Simulation summary

With r2SCAN, we obtain for La<sub>2</sub>RuB<sub>10</sub> (Pbam, orthorhombic) an absorption cross section per particle volume (C<sub>abs</sub>/V) for a small sphere immersed in water, 400 to 700 nm of 11 μm²/μm³ and an absorption cross section per particle volume (C<sub>abs</sub>/V) for a small sphere immersed in water, 700 to 1350 nm of 4.8 μm²/μm³. With r²SCAN+rVV10, we obtain for C<sub>2</sub>H<sub>8</sub>N<sub>2</sub>S<sub>2</sub>Zn<sub>2</sub> (Pbca, orthorhombic) a main component V<sub>zz</sub> of the EFG tensor at N of -6.52 ×10²¹ V/m², a η<sub>Q</sub>(N) of 0.42, a size of the N NMR quadrupolar coupling C<sub>Q</sub> of 3.22 MHz, a highest nuclear quadrupole resonance frequency of nitrogen of 2.75 MHz, a main component V<sub>zz</sub> of the EFG tensor at Zn of 2.04 ×10²¹ V/m² and a η<sub>Q</sub>(Zn) of 0.29. With r2SCAN, we obtain for Hf<sub>6</sub>RuIn<sub>2</sub> (P-62m, hexagonal) a reflectivity for light of wavelength 450 nm of 47 %, a reflectivity for light of wavelength 550 nm of 47 %, a reflectivity for light of wavelength 633 nm of 47 % and a reflectivity for light of wavelength 650 nm of 49 %. With r²SCAN+U, we obtain for SrMn(PO<sub>4</sub>)<sub>2</sub> (P-3, trigonal) a DOS effective mass m<sub>d</sub>* of the conduction band of 23 m0, a 300 K effective density of conduction-band states N<sub>C</sub> of 2.7e+21 cm⁻³, an energy separation to the next conduction band of the same spin of 0.00 eV, an opposite-spin CB edge relative to the overall CB minimum of 0.70 eV, an effective mass of a hole (m*<sub>h</sub>) of 4.3 m0 and a valence-band density-of-states effective mass of 4.8 m0. With r2SCAN, we obtain for LuPtSi (Pnma, orthorhombic) (remark: metallic, and in good metals electrons carry most of the heat) a ratio of bulk to shear moduli (K/G) of 2.12, a v<sub>l</sub> of 4.46 km/s, a shear wave velocity of 2.40 km/s, a mean sound velocity v<sub>m</sub> of 2.68 km/s, a Debye characteristic temperature of 306 K and a glass limit of κ<sub>lat</sub> of 0.76 W m⁻¹ K⁻¹. Calculations on Sc4AgAl12 (Im-3m) with r2SCAN yield a color coordinate L* of 83, a CIE 1976 a* coordinate of 0.00, a b* of 7 and a C* (CIELAB color) of 7. Calculations on ScRhPdSn (F-43m, cubic) with r2SCAN yield a heat of formation of -0.87 eV per atom. Calculations on Na<sub>2</sub>Li<sub>6</sub>PtO<sub>6</sub> (R-3, rhombohedral) with r2SCAN yield a hole effective mass in the ab plane of 4.0 m0 and a hole mass parallel to the c-axis of 2.8 m0.